compound, symmetry, system, method, softest optical mode frequency at q = 0 (negative if unstable) [cm^-1]
AgTeF6, Fm-3m, +1.6% biaxial strain in the (111) plane, GGA-PBEsol, 38.36
zirconium titanium vanadium oxide (Zr₂Ti₃VO₂), Imm2, -1.2% [010] uniaxial strain, r2SCAN meta-GGA, 145.6
Sr₂Zn₄GaSnGe₂, Amm2, -, HSE06 hybrid DFT, 33.68
intermetallic ScHfMo₄, F-43m, under 10 GPa pressure, GGA-PBEsol, 149.8